Calculated properties

When K$_2$Ca$_2$BiAs (P4mm, tetragonal) is calculated with SevenNet-0 (machine-learned potential), the softest optical mode frequency at q = 0 (negative if unstable) is 43.47 cm-1. When ordered MgSi$_{0.5}$Ge$_{0.5}$Bi$_2$ (I$\bar{4}$, tetragonal) is calculated with AM05, the theoretical band gap E$_g$ is 0.0 eV. When Ta3Rh5 (Cmmm) is calculated with r2SCAN+rVV10, the DOS near E$_F$ (about ±0.4 eV) is 0.703 states/eV per atom. We ran r2SCAN+rVV10 on ordered MgMnSe$_{0.5}$Te$_{1.5}$ (P$\bar{4}$m2, tetragonal) (keeping the Mg$_2$Zn$_2$SeTe$_3$ lattice) and found that its maximum local spin moment is 4.474 Bohr magnetons. When BaCdCu$_2$Zn (I$\bar{4}$m2, tetragonal) is calculated with DFT-HSE06, the theoretical band gap E$_g$ is 0.0 eV. When ordered In$_{0.2}$Al$_{0.8}$P (Imm2, orthorhombic) ([100], [001] shear strain component = +6.75%) is calculated with GW (G0W0@r2SCAN), the theoretical band gap E$_g$ is 2.0 eV. When ordered Sn$_{0.5}$Ge$_{0.25}$Si$_{0.25}$O$_2$ (Cmmm, orthorhombic) is calculated with DFT-r2SCAN, the bulk elastic modulus is 244 GPa. When ordered Zr$_{0.5}$Ti$_{0.5}$O$_2$ (C2, monoclinic) ((001) in-plane biaxial strain of +3%) is calculated with G0W0+BSE, the binding energy E$_{bind}$ of the lowest momentum-direct exciton is 0.882 eV, the lowest bright exciton energy is 4.168 eV and the refractive index at 589 nm including excitonic effects is 2.247. When Zr0.5Ti0.5O2 (Pbcn) is measured, the refractive index is 2.2 (film, at 500 nm).